DFT results

Q: What does LDA give for polar orthorhombic (Pca21) ZrO2 with Cd on 3.12% of the cation sites and compensating vacancies on 1.56% of the O sites (stress-free, one quasi-random Zr31CdO63 cell, single domain, axis 1 the long one and 3 along the polarization as counted from fluorite) (remark: not checked against measurements)?
A: The piezoelectric coefficient e33 is -1.59 C/m², the piezoelectric coefficient e31 is -0.94 C/m², the piezoelectric coefficient e32 is -1.68 C/m², the piezoelectric coefficient e15 is -0.11 C/m² and the piezoelectric coefficient e24 is 0.73 C/m².

Task: estimate the HSE06 result for wurtzite-type GaN with erbium substituted on 25% of the cation sites (no applied stress, one SQS realization with cell contents Ga36Er12N48, uniformly poled (one domain)) (remark: not checked against measurements).
Answer: piezoelectric coefficient e33 1.53 C/m², piezoelectric coefficient e31 -0.57 C/m², piezoelectric coefficient e15 -0.30 C/m² and e31,eff of a substrate-clamped thin film -1.26 C/m²

Q: What does r2SCAN+rVV10 give for Ge-doped wurtzite Zn0.67Mg0.33O with Ge on 2.08% of cation sites and charge-compensating vacancies on 2.08% of cation sites (no applied stress, one SQS realization with cell contents Zn30Mg16GeO48, uniformly poled (one domain)) (remark: not checked against measurements)?
A: The piezoelectric coefficient e33 is 1.41 C/m², the piezoelectric coefficient e31 is -0.60 C/m², the piezoelectric coefficient e15 is -0.45 C/m² and the e31,eff of a substrate-clamped thin film is -1.42 C/m².

Task: estimate the r2SCAN result for wurtzite-type AlN with scandium substituted on 12.5% of the cation sites (no applied stress, one SQS realization with cell contents Al42Sc6N48, uniformly poled (one domain)).
Answer: piezoelectric coefficient e33 1.78 C/m², piezoelectric coefficient e31 -0.63 C/m², piezoelectric coefficient e15 -0.28 C/m² and e31,eff of a substrate-clamped thin film -1.32 C/m²